Computed values

[harmonic transition-state theory on optB88-vdW//rev-vdW-DF2] CHCHCHCHCHC* → CHCHCCHCHC* + H* on C49 TiSi2(021) (Si-terminated, a < c < b setting) (remark: the same calculation in rev-vdW-DF2 missed its lab check on barriers; the surface itself rearranges; the barrier may be far too high, as the path may not begin at the reactant's lowest pose): log10 of the backward rate constant in s⁻¹ (300 °C, per site at unit coverages) = 2.5
[harmonic transition-state theory on RPBE//rev-vdW-DF2] the reaction Si2H6* → SiH3SiH2* + H* on Mo(110) precovered with 8.9 Cl per nm², 1.12 nm² cell (remark: the layer rearranges into a higher form than its reference, and a lower one may exist; an adsorbed state may be short-lived; the barrier may be far too high, as the top wasn't joined to the reactant; getting through the layer probably has a higher barrier; no saddle, as the path falls straight to the products): log10 of the backward rate constant in s⁻¹ (300 °C, per site at unit coverages) = 6.8
[harmonic transition-state theory on r2SCAN+rVV10//rev-vdW-DF2] hfac* + N2H4* → Hhfac* + NH2NH* on Cu(111), Hhfac: hexafluoroacetylacetone (enol), hfac: hexafluoroacetylacetonate (remark: the same calculation in rev-vdW-DF2 missed its lab check on barriers): log10 of the backward rate constant in s⁻¹ (300 °C, per site at unit coverages) = 11.5
[harmonic transition-state theory on r2SCAN+rVV10//rev-vdW-DF2] the reaction Ti(N(CH3)2)2Cl2* + AlI3* → Ti(N(CH3)2)2Cl* + AlClI3* on Al-terminated Al3Ti(110) (remark: the same calculation in rev-vdW-DF2 missed its lab check on barriers; a bond is so stretched that an adsorbate may be little more than its pieces; may include the slab's own magnetism; the program warned about an electronic state; only an estimate, as no saddle converged; further bonds break past the saddle): log10 of the backward rate constant in s⁻¹ (300 °C, per site at unit coverages) = 6.7
[harmonic transition-state theory on rev-vdW-DF2] the reaction SiClI2* → SiClI* + I* on Si-terminated TaSi2(10-12) (remark: this method missed its lab check on barriers; the surface itself rearranges): log10 of the backward rate constant in s⁻¹ (300 °C, per site at unit coverages) = 8.3
[harmonic transition-state theory on rev-vdW-DF2] reaction H2* → 2 H* on Ru(0001) precovered with 2.9 tmm per nm², 1.02 nm² cell, tmm: trimethylenemethane (remark: this method missed its lab check on clean surfaces' barriers): log10 of the backward rate constant in s⁻¹ (300 °C, per site at unit coverages) = 8.0, log10 of the reaction probability per collision from the gas (300 °C, if the layer doesn't block it) = -0.2
[harmonic transition-state theory on rev-vdW-DF2] dissociation of adsorbed SiIN(CH3)2 into adsorbed N(CH3)2 and SiI on the Si-terminated (112) surface of tetragonal MoSi2 (remark: this method missed its lab check on barriers; the surface itself rearranges): log10 of the backward rate constant in s⁻¹ (300 °C, per site at unit coverages) = 10.4
[harmonic transition-state theory on r2SCAN+rVV10//rev-vdW-DF2] surface reaction Mo(NH2)(HI)I(ads) → Mo(NH2)I(ads) + HI(ads) on Mo/N-terminated β-Mo2N(001) (remark: the same calculation in rev-vdW-DF2 missed its lab check on barriers; the program warned about an electronic state): log10 of the backward rate constant in s⁻¹ (300 °C, per site at unit coverages) = 8.9
[harmonic transition-state theory on r2SCAN+rVV10//rev-vdW-DF2] the reaction AlH(CH3)2Cl* + RhCl2* → AlH(CH3)Cl* + Rh(CH3)Cl2* on Al/Rh-terminated RhAl(110) (remark: the same calculation in rev-vdW-DF2 missed its lab check on barriers; the barrier may be far too high, as the path may not begin at the reactant's lowest pose): log10 of the backward rate constant in s⁻¹ (300 °C, per site at unit coverages) = 3.9
[harmonic transition-state theory on optB88-vdW//rev-vdW-DF2] CHC* dissociation into CH* and C* on the Co/Si-terminated CoSi(100) surface (remark: the same calculation in rev-vdW-DF2 missed its lab check on barriers; the surface itself rearranges): log10 of the backward rate constant in s⁻¹ (300 °C, per site at unit coverages) = 4.8
[harmonic transition-state theory on RPBE//rev-vdW-DF2] reaction Rh(acac)(cod)* → Rh(acac)* + cod* on Rh(111), acac: acetylacetonate, cod: 1,5-cyclooctadiene (remark: the path may rise further; only an estimate, as no saddle converged): log10 of the backward rate constant in s⁻¹ (300 °C, per site at unit coverages) = 1.3, log10 of the reaction probability per collision from the gas (300 °C) = -27.8
[harmonic transition-state theory on r2SCAN+rVV10//rev-vdW-DF2] the reaction C2H5* → CH3CH* + H* on Si-terminated tetragonal WSi2(112) (remark: the same calculation in rev-vdW-DF2 missed its lab check on barriers; the surface itself rearranges; the barrier may be too low, as DFT didn't follow the whole path): log10 of the backward rate constant in s⁻¹ (300 °C, per site at unit coverages) = 2.8
[harmonic transition-state theory on optB88-vdW//rev-vdW-DF2] the reaction Cu(CH3N(CH3)CH2C(CH3)O)* → Cu* + CH3N(CH3)CH2C(CH3)O* on Al-terminated θ-CuAl2(001) (remark: the same calculation in rev-vdW-DF2 missed its lab check on barriers; the surface itself rearranges; the saddle has no imaginary mode on a rigid slab): log10 of the backward rate constant in s⁻¹ (300 °C, per site at unit coverages) = 6.7
[harmonic transition-state theory on RPBE//rev-vdW-DF2] dissociation of adsorbed CH2N into HCN* and H* on Si-terminated NbSi2(10-12): log10 of the backward rate constant in s⁻¹ (300 °C, per site at unit coverages) = 4.0
[harmonic transition-state theory on RPBE//rev-vdW-DF2] the reaction Al(C2H5)3Cl* + Ti(CH3)Cl2* → Al(C2H5)2Cl* + Ti(C2H5)(CH3)Cl2* on Al-terminated γ-TiAl(110): log10 of the backward rate constant in s⁻¹ (300 °C, per site at unit coverages) = 3.6
[harmonic transition-state theory on RPBE//rev-vdW-DF2] scission of SiCl3F* into SiCl3* and F* on the (100) face of the δ phase of Ni2Si terminated by Ni (axes b < a < c) (remark: only an estimate, as no saddle converged): log10 of the backward rate constant in s⁻¹ (300 °C, per site at unit coverages) = 1.3, log10 of the reaction probability per collision from the gas (300 °C) = -13.8
[harmonic transition-state theory on rev-vdW-DF2] reaction CH3* → CH2* + H* on Al-terminated RuAl(100) precovered with 5.6 CH3 per nm², surface cell area 1.07 nm² (remark: this method missed its lab check on clean surfaces' barriers): log10 of the backward rate constant in s⁻¹ (300 °C, per site at unit coverages) = 4.7
[harmonic transition-state theory on RPBE//rev-vdW-DF2] loss of one F atom from adsorbed AlFI2 to the Al/Co-terminated CoAl(110) surface, leaving AlI2* and F* (remark: a bond is so stretched that an adsorbate may be little more than its pieces; the barrier may be too low, as DFT didn't follow the whole path): log10 of the backward rate constant in s⁻¹ (300 °C, per site at unit coverages) = 4.7
[harmonic transition-state theory on RPBE//rev-vdW-DF2] breakdown of SiH3SiHSiH3 already adsorbed on Co/Si-terminated CoSi2(110) into SiH3SiH* and SiH3* (remark: the barrier may be far too high, as the path may not begin at the reactant's lowest pose; no saddle, as the path falls straight to the products): log10 of the backward rate constant in s⁻¹ (300 °C, per site at unit coverages) = 4.5
[harmonic transition-state theory on RPBE//rev-vdW-DF2] the reaction Al(iPr-amd)Cl2* → Al(iPr-amd)Cl* + Cl* on Al/Ni-terminated NiAl(110), iPr-amd: N,N'-diisopropylacetamidinate: log10 of the backward rate constant in s⁻¹ (300 °C, per site at unit coverages) = 7.4, log10 of the reaction probability per collision from the gas (300 °C) = -15.8
[harmonic transition-state theory on optB88-vdW//rev-vdW-DF2] CH* → C* + H* on Ni/Si-terminated NiSi(111) (remark: the same calculation in rev-vdW-DF2 missed its lab check on barriers; the surface itself rearranges): log10 of the backward rate constant in s⁻¹ (300 °C, per site at unit coverages) = 1.8
[harmonic transition-state theory on rev-vdW-DF2] Ir(111) surface reaction AlH3(N(CH3)3) → AlH3 + N(CH3)3 (all species adsorbed) (remark: this method missed its lab check on barriers; a bond is so stretched that an adsorbate may be little more than its pieces; it probably has a faster way to split; only an estimate, as no saddle converged): log10 of the backward rate constant in s⁻¹ (300 °C, per site at unit coverages) = 1.5